Calculated properties

We ran r2SCAN on CuTa2B2 (space group P2/c) and found that its density is 13.03 g/cm³, its energy above competing phases is 46 meV/atom, its cohesive energy is 7.10 eV/atom and its states at Fermi level is 0.24 per eV per atom.

We ran r2SCAN on WMo2N6 (space group P63/mmc) and found that its net magnetic moment is 0.00 μB/atom.

We ran r2SCAN on Pt2NiGa (space group I4/mmm) and found that its volume is 13.8 Å³/atom.

When GaMn8Ti7 (space group Pm-3m) is calculated with PBEsol, the largest atomic moment is 1.14 μB, the magnetisation is 0.39 T, the size of the spin polarisation at Fermi level is 60 % and the lead of parallel spins over the best other order is 15 meV per magnetic atom.

We ran rev-vdW-DF2 on Ga2NiLuS5 (space group P3m1) and found that its density is 4.80 g/cm³, its energy above competing phases is 51 meV/atom and its states at Fermi level is 0.21 per eV per atom.

We ran r2SCAN+U on Ni2SrO4 (space group P21/m) and found that its calculated band gap is 0.52 eV.

We ran r2SCAN on InFeO3 (space group C2/m) and found that its formation energy is -1.74 eV/atom.

We ran r2SCAN on LaCmAu2 (space group C2/m) and found that its formation energy is -0.85 eV/atom.

We ran HSE06 on α-arsenic tritelluride and found that its calculated band gap is 0.77 eV. Measurements on it find a band gap of 1.0 eV (298 K).

When SnHfYN3 (space group P3m1) is calculated with r2SCAN+rVV10, the net magnetic moment is 0.00 μB/atom.

We ran HSE06 on Ag11Mg11Fe3AlO3F39 (space group P1) and found that its calculated least direct gap is 2.39 eV.

We ran r2SCAN on W3TiSi2 (space group Fdd2) and found that its formation energy is -0.34 eV/atom.

When Zn2Sc2S5 (space group C2/c) is calculated with r2SCAN+rVV10, the net magnetic moment is 0.00 μB/atom.

We ran HSE06 on Zn2CdTeSe2 (space group Cc) and found that its calculated least direct gap is 1.91 eV.

When Ti3LaBa2H3O6 (space group P4/mmm) is calculated with r2SCAN, the bulk modulus is 128 GPa.

We ran r2SCAN on Fe8TaHf3(10-13) surface (space group P3m1) and found that its surface energy is 2.66 J/m2.

When Ta2HfMgN4 (space group Pmma) is calculated with r2SCAN, the volume is 10.6 Å³/atom.

When GeS4 (space group C2/c) (spin-unpolarized) is calculated with r2SCAN+rVV10, the volume is 24.9 Å³/atom.

When Zr9C8Sb2 (space group R-3m) is calculated with r2SCAN, the net magnetic moment is 0.00 μB/atom.

When BeZn2O3 (space group Cc) is calculated with r2SCAN, the volume is 9.8 Å³/atom.

We ran HSE06 on OsTiBiO6 (space group Pna21) and found that its volume is 12.1 Å³/atom.

We ran r2SCAN+rVV10 on CrIn2Te6 (space group C2/m) and found that its net magnetic moment is 0.44 μB/atom.

We ran r2SCAN on ZrCr2O4 (space group I41/a) (remark: not an altermagnet) and found that its spin polarisation of a current along its best direction is 0.00 %, its largest altermagnetic splitting is 0.00 eV and its mean altermagnetic splitting is 0.000 eV.

When CuLu2O4 (space group I4/mmm) is calculated with r2SCAN+U, the volume is 11.7 Å³/atom.

When cubic lead(II) fluoride is calculated with AFQMC on cohesion (against r2SCAN), the correction by AFQMC to the cohesive energy is 0.10 eV per atom.

When Sr3ScMoO6 (space group R-3c) is calculated with r2SCAN, the largest atomic moment is 1.47 μB, the magnetisation is 0.00 T and the lead of parallel spins over the best other order is -62 meV per magnetic atom.

When SrMo2Tc2O8 (space group P1) (no spin) is calculated with r2SCAN, the volume is 13.6 Å³/atom.

We ran PBEsol on CrNbN (space group P4/nmm) and found that its shear modulus is 175 GPa and its Young's modulus is 441 GPa.

We ran r2SCAN on GaCo4Mn2 (space group R-3m) and found that its formation energy is -0.17 eV/atom.

We ran r2SCAN+rVV10 on Fr3NaPt2Sb4 (space group Amm2) and found that its formation energy is -0.51 eV/atom.

When Ge3C3Sb2 (space group P3m1) is calculated with r2SCAN+rVV10, the volume is 16.3 Å³/atom.

When Sn3Sb2Te6 (space group R-3m) is calculated with r2SCAN+rVV10, the volume is 32.7 Å³/atom.